Relaxed structures from a DFT study of a Ga vacancy near the interface of Al2O3 on Ga-terminated GaAs(001)

They can include metastable forms and reference structures, such as a clean host or a free molecule. Learned potentials proposed many of the starting structures, and made any amorphous part.

A periodic cell (Al56As48Ga55H2O95, charge -2, net moment 1 μB), relaxed in r2SCAN:
256
Lattice="11.3358 0 0 0 11.3358 0 -0.0466 0.1965 31.2178" pbc="T T T"
O 1.739 4.087 0.248
Ga 8.664 8.701 0.173
Ga 2.57 8.824 0.242
Ga 8.164 2.747 0.277
Ga 5.796 5.503 0.342
Ga 0.131 11.26 0.326
Ga 5.266 0.471 0.503
Ga 2.862 2.907 0.999
As 9.818 4.292 1.389
As 1.264 7.154 1.479
As 7.067 7.264 1.494
As 4.101 10.052 1.709
As 9.897 10.059 1.746
As 1.339 1.332 1.924
As 6.966 1.455 1.881
As 4.371 4.44 1.969
Ga 8.465 5.736 2.939
Ga 11.22 2.962 3.014
Ga 5.608 8.601 3.024
Ga 2.698 5.845 3.063
Ga 11.3 8.533 3.071
Ga 8.45 0.039 3.217
Ga 2.785 11.341 3.315
Ga 5.702 2.958 3.351
As 9.847 1.557 4.519
As 1.329 4.347 4.458
As 9.858 7.117 4.454
As 4.169 7.222 4.481
As 6.999 9.951 4.54
As 4.207 1.498 4.624
As 7.141 4.423 4.581
As 1.327 9.916 4.601
Ga 11.259 0.093 5.944
Ga 11.279 5.747 5.936
Ga 5.6 5.79 5.929
Ga 8.446 8.526 5.931
Ga 5.621 0.061 6.014
Ga 2.739 2.94 5.959
Ga 8.479 2.943 6.006
Ga 2.788 8.566 6.014
As 4.195 4.35 7.337
As 9.849 9.985 7.326
As 1.345 1.496 7.363
As 7.045 1.51 7.382
As 9.89 4.342 7.397
As 1.354 7.142 7.377
As 7.019 7.161 7.376
As 4.196 9.995 7.404
Ga 8.456 0.056 8.786
Ga 5.585 2.912 8.797
Ga 11.285 2.907 8.818
Ga 8.444 5.746 8.814
Ga 2.826 5.781 8.815
Ga 5.583 8.548 8.843
Ga 11.317 8.639 8.81
Ga 2.722 11.372 8.831
As 4.203 1.452 10.191
As 9.876 1.451 10.213
As 1.376 4.339 10.171
As 7.005 4.33 10.219
As 9.882 7.169 10.182
As 7.033 10.006 10.192
As 4.09 7.269 10.266
As 1.47 9.879 10.281
Ga 8.411 2.846 11.649
Ga 2.759 2.881 11.557
Ga 0.033 5.814 11.634
Ga 5.553 5.829 11.61
Ga 8.456 8.584 11.595
Ga 0.02 11.349 11.631
Ga 5.578 11.336 11.685
As 4.143 4.323 12.942
As 9.914 4.303 12.902
As 1.504 7.26 12.892
As 4.106 9.859 12.897
As 6.997 7.24 13.033
As 9.904 9.942 13.048
As 6.992 1.433 13.09
As 1.402 1.487 13.051
Ga 8.501 5.742 14.232
Ga 2.671 5.7 14.339
Ga 5.487 2.928 14.395
Ga 11.283 2.952 14.416
Ga 0.059 8.496 14.416
Ga 2.978 11.412 14.371
Ga 5.535 8.696 14.497
Ga 8.447 11.29 14.478
As 7.014 4.407 15.572
As 9.892 1.454 15.788
As 9.843 7.043 15.799
As 4.095 7.077 15.755
As 1.615 9.938 15.758
As 1.352 4.295 15.94
As 4.107 1.625 15.975
As 7.093 9.941 16.077
Ga 8.229 2.842 16.878
Ga 0.251 0.152 16.962
Ga 5.669 5.792 17.041
Ga 5.79 0.367 17.192
Ga 0.139 5.953 17.289
Ga 8.244 8.029 17.332
Ga 2.759 8.337 17.401
Ga 2.369 2.71 17.573
O 6.971 1.759 17.894
O 6.67 7.18 17.943
O 0.969 7.627 17.872
H 5.044 4.771 18.079
O 1.257 1.255 18.195
O 11.118 10.422 18.425
O 8.688 3.668 18.453
O 4.248 8.376 18.63
O 4.749 11.165 18.659
O 9.506 8 18.84
Al 11.221 8.71 18.789
O 11.238 5.078 18.921
O 2.806 3.865 19.009
O 2.178 10.027 19.364
Al 7.53 2.427 19.492
Al 5.838 7.646 19.527
Al 1.06 11.348 19.575
Al 10.007 3.873 19.672
Al 3.845 9.718 19.749
Al 5.214 0.709 20.06
O 6.375 3.773 20.094
Al 4.387 3.985 20.06
Al 1.371 4.739 20.086
O 4.984 6.101 20.242
O 6.919 0.72 20.31
O 9.107 2.312 20.333
O 1.894 6.565 20.282
O 0.314 3.169 20.358
O 7.39 6.925 20.376
Al 8.935 7.696 20.539
O 6.104 9.279 20.465
O 4.365 2.172 20.645
O -0.005 8.576 20.589
Al 7.208 5.226 20.791
O 10.889 11.299 20.787
O 9.036 4.91 20.864
O 1.837 0.933 21.039
Al 3.489 6.676 21.015
O 8.766 9.369 21.108
O 3.803 8.436 21.154
Al 7.351 10.484 21.198
O 4.276 10.97 21.172
O 3.148 4.646 21.271
Al 9.732 1.138 21.37
Al 0.596 7.062 21.407
Al 10.433 9.795 21.571
Al 0.894 2.254 21.701
O 0.323 5.283 21.666
Al 3.408 1.137 21.776
O 9.9 7.136 22.051
O 8.561 0.249 22.236
Al 5.016 9.292 22.185
Al 9.992 5.269 22.385
O 6.757 5.226 22.523
O 10.76 1.857 22.642
O 6.47 10.335 22.842
O 2.128 2.813 22.853
O 3.538 6.548 22.91
Al 2.974 4.513 23.032
O 1.057 7.687 23.02
O 6.02 7.885 23.027
O 6.672 2.13 23.257
O 9.019 3.871 23.326
Al 5.387 6.199 23.312
O 10.755 9.703 23.318
O 3.978 0.873 23.438
Al 7.229 3.816 23.501
O 4.626 4.377 23.626
O 3.719 9.424 23.586
Al 7.647 0.361 23.751
Al 10.649 7.628 23.814
Al 2.659 7.929 23.774
Al 9.837 2.476 24.017
O 10.635 5.835 24.03
Al 7.114 8.887 24.067
O 1.488 0.717 24.284
Al 5.324 1.647 24.259
Al 3.072 10.911 24.443
Al 0.374 10.697 24.461
Al 1.536 2.609 24.619
O 2.027 4.487 24.581
O 8.23 10.207 24.577
O 8.769 7.824 24.677
O 8.752 1.408 24.845
O 11.153 3.103 24.98
O 1.752 9.718 25.013
O 5.294 6.298 25.072
O 6.405 0.519 25.203
O 6.814 4.224 25.157
Al 5.002 4.469 25.405
Al 10.879 4.827 25.405
O 4.674 2.66 25.521
O 2.337 7.212 25.471
Al 9.473 9.395 25.494
O 11.015 8.18 25.567
O 6.1 8.973 25.616
O 10.601 10.792 25.818
O 3.974 11.407 25.93
Al 2.25 5.494 26.033
Al 1.331 8.486 26.218
O 9.392 5.143 26.334
Al 5.85 7.349 26.331
Al 7.785 1.164 26.416
O 2.027 2.326 26.38
Al 5.638 10.542 26.363
Al 8.962 7.113 26.494
Al 3.698 1.739 26.603
Al 7.603 4.584 26.711
O 3.76 4.884 26.655
O 0.626 5.261 26.752
O 7.337 6.52 26.81
O 7.921 2.795 27.043
O 8.872 8.926 27.093
Al 10.535 11.097 27.547
O 4.618 7.249 27.587
O 6.68 11.502 27.605
O 2.081 9.03 27.748
O 9.074 0.696 27.799
Al 0.86 2.311 27.774
O 6.054 4.54 27.801
O 4.819 9.854 27.842
O 0.697 0.566 28.014
O 10.673 3.173 27.994
O 9.939 6.931 27.995
Al 10.401 5.191 28.103
O 4.348 1.688 28.219
Al 4.513 5.553 28.269
Al 9.012 2.664 28.433
Al 3.738 8.55 28.384
O 11.004 9.71 28.506
O 8.629 4.526 28.751
Al 9.649 8.56 28.768
Al 4.823 11.323 28.777
Al 1.417 10.361 28.92
O 1.861 2.851 29.118
O 3.03 5.401 29.115
Al 7.689 11.463 29.218
Al 6.952 4.866 29.297
O 3.014 11.305 29.288
Al 3.134 1.731 29.541
O 0.1 5.358 29.584
O 5.683 6.039 29.739
O 8.421 9.848 29.709
Al 1.714 4.589 29.797
O 8.281 1.853 29.876
O 3.505 8.497 30.06
O 6.007 11.455 30.082
H 10.781 0.959 30.398
O 9.782 7.733 30.467
O 1.17 10.146 30.701
O 6.899 4.22 30.924
O 3.944 1.977 31.058
Ga 10.858 6.267 31.153

A periodic cell (Al56As48Ga55H2O95, charge -1), relaxed in r2SCAN:
256
Lattice="11.3358 0 0 0 11.3358 0 -0.0466 0.1965 31.2178" pbc="T T T"
Ga 8.665 8.698 0.168
Ga 2.571 8.821 0.24
Ga 8.162 2.744 0.27
O 1.732 4.084 0.25
Ga 5.792 5.504 0.332
Ga 0.13 11.256 0.321
Ga 5.265 0.469 0.5
Ga 2.86 2.905 0.994
As 9.815 4.291 1.387
As 1.26 7.152 1.478
As 7.062 7.265 1.491
As 4.098 10.053 1.711
As 9.895 10.059 1.744
As 1.336 1.331 1.923
As 6.963 1.458 1.881
As 4.367 4.443 1.964
Ga 8.46 5.738 2.929
Ga 11.218 2.964 3.005
Ga 5.607 8.603 3.018
Ga 2.694 5.845 3.055
Ga 11.296 8.534 3.066
Ga 8.448 0.042 3.209
Ga 5.699 2.964 3.343
Ga 2.782 11.345 3.312
As 9.842 1.562 4.517
As 1.323 4.349 4.456
As 9.85 7.12 4.452
As 4.162 7.227 4.478
As 6.997 9.957 4.539
As 4.204 1.506 4.622
As 7.136 4.428 4.579
As 1.321 9.92 4.598
Ga 11.255 0.098 5.937
Ga 11.269 5.747 5.927
Ga 5.593 5.798 5.92
Ga 8.442 8.532 5.927
Ga 5.622 0.072 6.005
Ga 2.735 2.947 5.955
Ga 8.473 2.949 6.001
Ga 2.782 8.573 6.008
As 4.191 4.359 7.336
As 9.843 9.995 7.329
As 1.336 1.503 7.364
As 7.042 1.52 7.383
As 9.881 4.347 7.399
As 1.344 7.145 7.368
As 7.011 7.165 7.375
As 4.194 10.007 7.395
Ga 2.736 0.055 8.826
Ga 8.449 0.065 8.789
Ga 5.579 2.925 8.797
Ga 11.281 2.916 8.821
Ga 2.81 5.79 8.81
Ga 8.434 5.756 8.815
Ga 5.579 8.566 8.836
Ga 11.302 8.626 8.804
As 4.198 1.476 10.198
As 9.874 1.458 10.216
As 6.994 4.345 10.224
As 1.364 4.354 10.17
As 9.865 7.178 10.188
As 7.021 10.021 10.192
As 4.084 7.281 10.253
As 1.443 9.909 10.259
Ga 2.752 2.909 11.564
Ga 0.024 5.828 11.639
Ga 5.541 5.849 11.637
Ga 8.437 8.599 11.599
Ga 8.404 2.859 11.668
Ga 0.012 11.363 11.669
Ga 5.566 11.351 11.69
As 9.906 4.319 12.907
As 1.498 7.289 12.872
As 4.083 9.866 12.875
As 4.124 4.357 12.958
As 6.975 7.266 13.043
As 6.981 1.445 13.093
As 1.4 1.509 13.054
As 9.889 9.951 13.052
Ga 8.487 5.759 14.243
Ga 5.475 2.946 14.405
Ga 11.28 2.976 14.433
Ga 2.678 5.767 14.381
Ga 0.046 8.502 14.427
Ga 2.973 11.423 14.385
Ga 5.483 8.704 14.527
Ga 8.435 11.302 14.495
As 6.985 4.439 15.568
As 1.587 9.96 15.747
As 9.874 1.482 15.787
As 9.839 7.049 15.806
As 4.017 7.177 15.837
As 1.358 4.314 15.941
As 4.109 1.632 15.978
As 7.074 9.949 16.074
Ga 8.218 2.885 16.88
Ga 0.234 0.179 16.959
Ga 5.618 5.824 17.031
Ga 5.808 0.393 17.207
Ga 0.149 5.966 17.305
Ga 8.213 8.022 17.328
Ga 2.375 2.72 17.583
Ga 2.676 8.525 17.593
O 6.986 1.779 17.888
O 6.669 7.155 17.949
O 0.919 7.658 17.893
H 5.023 4.774 18.051
O 1.279 1.24 18.186
O 11.157 10.408 18.419
O 8.701 3.689 18.45
O 4.305 8.384 18.647
O 4.784 11.209 18.681
Al 11.132 8.698 18.794
O 11.248 5.086 18.925
O 9.446 8.003 18.853
O 2.817 3.88 19
O 2.29 9.988 19.232
Al 7.543 2.436 19.493
Al 5.827 7.626 19.53
Al 1.111 11.298 19.545
Al 10.024 3.877 19.671
Al 3.973 9.742 19.771
Al 5.213 0.769 20.09
O 6.386 3.779 20.082
Al 4.387 4.036 20.064
Al 1.384 4.747 20.106
O 4.942 6.07 20.232
O 6.923 0.747 20.317
O 9.126 2.312 20.317
O 0.334 3.168 20.349
O 1.889 6.59 20.277
O 7.356 6.917 20.397
O 6.081 9.297 20.453
Al 8.897 7.692 20.564
O -0.01 8.593 20.582
O 4.358 2.217 20.677
Al 7.227 5.209 20.8
O 10.899 11.287 20.771
O 9.045 4.914 20.86
O 1.856 0.89 21.007
Al 3.474 6.695 21.028
O 8.748 9.369 21.112
O 3.815 8.449 21.166
Al 7.34 10.498 21.199
O 4.284 11.005 21.181
O 3.1 4.652 21.268
Al 9.74 1.129 21.354
Al 0.586 7.072 21.402
Al 10.418 9.8 21.579
Al 0.902 2.216 21.669
O 0.32 5.29 21.657
Al 3.397 1.174 21.808
O 9.895 7.138 22.049
O 8.57 0.248 22.23
Al 5.021 9.286 22.223
Al 9.997 5.265 22.386
O 6.762 5.214 22.525
O 10.773 1.845 22.625
O 2.16 2.756 22.822
O 6.474 10.334 22.844
O 3.545 6.549 22.91
Al 2.979 4.491 23.024
O 1.057 7.686 23.015
O 6.032 7.879 23.03
O 6.678 2.117 23.259
O 9.027 3.858 23.317
Al 5.391 6.191 23.315
O 10.755 9.694 23.319
O 3.987 0.858 23.456
Al 7.236 3.802 23.503
O 4.629 4.37 23.616
O 3.728 9.412 23.602
Al 7.658 0.352 23.752
Al 10.653 7.623 23.818
Al 2.656 7.921 23.782
Al 9.845 2.459 24.003
O 10.637 5.829 24.027
Al 7.131 8.871 24.078
O 1.491 0.698 24.281
Al 5.336 1.63 24.269
Al 0.378 10.679 24.467
Al 3.079 10.899 24.456
Al 1.541 2.582 24.609
O 2.03 4.452 24.56
O 8.242 10.197 24.572
O 8.77 7.814 24.68
O 8.761 1.399 24.842
O 11.16 3.088 24.965
O 1.758 9.7 25.016
O 5.298 6.288 25.073
O 6.417 0.505 25.209
O 6.817 4.215 25.155
Al 5.005 4.458 25.401
Al 10.872 4.809 25.399
O 4.682 2.651 25.521
O 2.33 7.191 25.467
Al 9.478 9.386 25.501
O 11.017 8.172 25.568
O 6.108 8.962 25.619
O 10.606 10.782 25.822
O 3.982 11.397 25.941
Al 2.247 5.469 26.016
Al 1.333 8.469 26.225
O 9.391 5.131 26.331
Al 5.852 7.338 26.335
Al 7.791 1.154 26.417
O 2.03 2.312 26.375
Al 5.645 10.529 26.371
Al 8.961 7.101 26.497
Al 3.704 1.733 26.605
O 3.756 4.87 26.647
Al 7.603 4.572 26.711
O 0.627 5.24 26.739
O 7.337 6.508 26.815
O 7.922 2.785 27.042
O 8.873 8.914 27.096
O 4.613 7.236 27.583
Al 10.539 11.09 27.551
O 6.682 11.494 27.612
O 9.077 0.689 27.801
Al 0.864 2.303 27.771
O 6.051 4.529 27.799
O 2.085 9.018 27.752
O 4.827 9.841 27.85
O 0.701 0.558 28.017
O 10.675 3.164 27.991
O 9.944 6.92 27.993
Al 10.402 5.178 28.099
O 4.351 1.682 28.222
Al 4.511 5.54 28.262
Al 9.014 2.655 28.431
Al 3.743 8.539 28.389
O 11.007 9.701 28.508
O 8.629 4.517 28.749
Al 9.654 8.55 28.765
Al 4.828 11.316 28.776
Al 1.422 10.353 28.919
O 1.861 2.841 29.119
O 3.035 5.385 29.119
Al 7.691 11.456 29.22
Al 6.952 4.861 29.292
O 3.02 11.295 29.291
Al 3.136 1.722 29.539
O 0.101 5.349 29.582
O 5.686 6.037 29.733
O 8.423 9.842 29.712
Al 1.714 4.578 29.795
O 8.284 1.848 29.878
O 3.509 8.483 30.067
O 6.008 11.45 30.087
H 10.778 0.958 30.398
O 9.783 7.726 30.468
O 1.171 10.143 30.703
O 6.899 4.22 30.924
O 3.94 1.972 31.061
Ga 10.859 6.26 31.145

A periodic cell (Al56As48Ga55H2O95, charge -1), relaxed in r2SCAN:
256
Lattice="11.3358 0 0 0 11.3358 0 -0.0466 0.1965 31.2178" pbc="T T T"
O 1.721 4.117 0.243
Ga 8.64 8.717 0.177
Ga 8.142 2.759 0.282
Ga 5.768 5.521 0.344
Ga 2.536 8.853 0.254
Ga 0.094 11.292 0.337
Ga 5.236 0.495 0.51
Ga 2.834 2.935 1.003
As 9.784 4.32 1.404
As 1.221 7.189 1.492
As 7.021 7.298 1.504
As 4.056 10.091 1.724
As 9.847 10.094 1.759
As 1.296 1.378 1.939
As 6.927 1.487 1.893
As 4.331 4.479 1.983
Ga 8.425 5.774 2.942
Ga 11.187 3.016 3.04
Ga 5.554 8.64 3.038
Ga 2.656 5.894 3.075
Ga 11.255 8.575 3.081
Ga 8.387 0.065 3.241
Ga 2.735 0.047 3.327
Ga 5.662 2.993 3.358
As 9.804 1.591 4.519
As 1.28 4.435 4.497
As 9.8 7.169 4.471
As 4.104 7.28 4.519
As 4.151 1.551 4.639
As 7.09 4.473 4.587
As 1.286 9.952 4.617
As 6.904 9.997 4.58
Ga 11.214 0.132 5.943
Ga 5.544 5.842 5.928
Ga 8.37 8.569 5.93
Ga 2.695 3.012 5.958
Ga 8.436 2.986 5.983
Ga 11.24 5.862 5.99
Ga 5.497 0.099 6.075
Ga 2.725 8.625 6.077
As 1.319 1.551 7.336
As 9.786 10.01 7.302
As 6.976 1.568 7.354
As 4.145 4.428 7.37
As 9.835 4.406 7.375
As 6.939 7.205 7.409
As 1.251 7.312 7.519
As 4.024 10.089 7.551
Ga 8.421 0.132 8.702
Ga 11.219 2.937 8.738
Ga 5.573 2.972 8.784
Ga 2.698 5.815 8.807
Ga 8.386 5.756 8.801
Ga 5.554 8.672 8.837
Ga 11.166 8.834 9.034
Ga 2.521 0.176 9.059
As 9.973 1.357 10.121
As 4.217 1.533 10.193
As 1.375 4.284 10.156
As 7.056 4.279 10.229
As 9.797 7.154 10.193
As 7.094 10.008 10.176
As 4.19 7.172 10.291
Ga 0.466 10.876 10.478
Ga 11.309 5.741 11.496
Ga 5.657 11.402 11.54
Ga 8.52 2.746 11.595
Ga 2.747 2.849 11.628
Ga 5.668 5.723 11.681
Ga 8.499 8.605 11.674
As 2.712 8.653 11.658
As 1.324 1.295 12.833
As 10.102 10.034 12.832
As 9.965 4.25 12.909
As 4.185 4.281 12.963
As 7.052 1.377 13.086
As 1.4 7.055 13.073
As 7.044 7.208 13.061
As 4.329 9.958 13.068
Ga 8.549 5.693 14.232
Ga 0.045 2.819 14.318
Ga 2.86 0.159 14.352
Ga 5.549 2.877 14.386
Ga 11.309 8.614 14.419
Ga 8.588 11.214 14.379
Ga 2.847 5.611 14.477
Ga 5.623 8.521 14.627
As 7.039 4.387 15.564
As 1.623 9.933 15.744
As 9.923 1.434 15.756
As 9.891 7.014 15.787
As 1.368 4.232 15.915
As 4.041 7.131 15.911
As 4.156 1.579 15.952
As 7.177 9.919 16.043
Ga 0.267 0.152 16.948
Ga 8.28 2.832 16.858
Ga 5.673 5.756 17.04
Ga 5.866 0.351 17.185
Ga 0.198 5.935 17.288
Ga 8.252 7.982 17.312
Ga 2.414 2.691 17.573
Ga 2.681 8.548 17.641
O 7.032 1.744 17.87
O 6.711 7.113 17.94
O 0.943 7.643 17.892
H 5.088 4.691 18.05
O 1.321 1.211 18.177
O 8.749 3.651 18.429
O 11.2 10.381 18.419
O 4.349 8.37 18.631
O 4.837 11.189 18.663
O 9.465 7.976 18.847
Al 11.145 8.671 18.791
O 11.286 5.062 18.91
O 2.846 3.864 18.982
O 2.348 9.967 19.209
Al 7.579 2.419 19.475
Al 5.854 7.599 19.515
Al 1.147 11.273 19.537
Al 10.057 3.857 19.663
Al 4.047 9.729 19.762
Al 4.411 4.032 20.049
Al 5.246 0.767 20.07
O 6.425 3.762 20.071
Al 1.412 4.73 20.104
O 4.95 6.046 20.205
O 6.953 0.737 20.307
O 9.152 2.302 20.319
O 0.364 3.151 20.346
O 1.907 6.58 20.274
O 7.368 6.899 20.398
O 6.102 9.285 20.433
Al 8.909 7.678 20.563
O 0.012 8.581 20.577
O 4.382 2.209 20.658
O 9.072 4.903 20.846
Al 7.257 5.186 20.8
O 10.92 11.276 20.766
O 1.882 0.866 21.002
Al 3.494 6.684 21.02
O 8.767 9.36 21.097
O 3.848 8.435 21.152
Al 7.357 10.487 21.195
O 4.318 10.999 21.162
O 3.115 4.636 21.257
Al 9.757 1.114 21.355
Al 0.604 7.059 21.4
Al 10.437 9.788 21.572
Al 0.921 2.191 21.668
O 0.336 5.28 21.652
Al 3.428 1.158 21.791
O 9.906 7.129 22.043
O 8.582 0.237 22.23
Al 5.036 9.27 22.228
Al 10.014 5.255 22.382
O 6.772 5.202 22.519
O 10.787 1.833 22.625
O 2.169 2.75 22.819
O 6.486 10.321 22.836
O 3.556 6.544 22.9
Al 2.987 4.479 23.017
O 1.066 7.677 23.013
O 6.045 7.868 23.033
O 6.681 2.11 23.261
O 9.033 3.85 23.309
Al 5.401 6.181 23.318
O 10.765 9.689 23.314
O 3.999 0.846 23.444
Al 7.241 3.795 23.508
O 4.638 4.368 23.613
O 3.733 9.405 23.592
Al 7.665 0.347 23.752
Al 10.66 7.618 23.817
Al 2.663 7.912 23.782
Al 9.852 2.452 23.999
O 10.641 5.823 24.024
Al 7.138 8.864 24.087
O 1.498 0.696 24.278
Al 5.339 1.621 24.272
Al 3.084 10.896 24.449
Al 0.383 10.676 24.466
Al 1.544 2.583 24.608
O 2.038 4.449 24.554
O 8.25 10.192 24.57
O 8.77 7.809 24.683
O 8.764 1.398 24.84
O 11.16 3.09 24.963
O 1.766 9.696 25.009
O 5.292 6.288 25.073
O 6.421 0.499 25.208
O 6.817 4.219 25.155
Al 5.003 4.456 25.403
Al 10.861 4.808 25.404
O 4.678 2.647 25.517
O 2.331 7.189 25.466
Al 9.484 9.384 25.504
O 11.021 8.176 25.564
O 6.105 8.965 25.623
O 10.611 10.782 25.822
O 3.983 11.399 25.935
Al 2.242 5.466 26.016
Al 1.336 8.471 26.224
O 9.381 5.139 26.332
Al 5.839 7.342 26.338
Al 7.79 1.155 26.42
O 2.024 2.314 26.374
Al 5.643 10.532 26.383
Al 8.947 7.105 26.503
Al 3.697 1.733 26.605
O 3.752 4.867 26.643
Al 7.594 4.575 26.721
O 0.621 5.24 26.736
O 7.324 6.513 26.819
O 7.91 2.787 27.04
O 8.866 8.92 27.095
O 4.599 7.247 27.585
Al 10.531 11.099 27.552
O 6.68 11.498 27.614
O 9.074 0.702 27.801
Al 0.851 2.316 27.77
O 6.035 4.536 27.8
O 2.071 9.03 27.753
O 4.812 9.849 27.858
O 0.689 0.57 28.021
O 10.659 3.176 27.992
O 9.93 6.928 27.997
Al 10.381 5.185 28.107
O 4.334 1.685 28.225
Al 4.49 5.549 28.26
Al 9 2.657 28.433
Al 3.724 8.545 28.398
O 10.991 9.712 28.515
O 8.604 4.525 28.743
Al 9.637 8.561 28.773
Al 4.797 11.318 28.793
Al 1.403 10.366 28.931
O 1.847 2.862 29.114
O 2.995 5.42 29.089
Al 7.668 11.468 29.23
Al 6.928 4.868 29.299
O 2.997 11.31 29.303
Al 3.116 1.741 29.544
O 0.073 5.362 29.589
O 5.652 6.037 29.738
O 8.402 9.856 29.713
Al 1.692 4.602 29.788
O 8.26 1.86 29.881
O 3.473 8.515 30.075
O 5.983 11.465 30.096
H 10.751 0.988 30.403
O 9.754 7.741 30.474
O 1.139 10.178 30.716
O 6.883 4.239 30.934
O 3.915 2.001 31.065
Ga 10.835 6.277 31.157
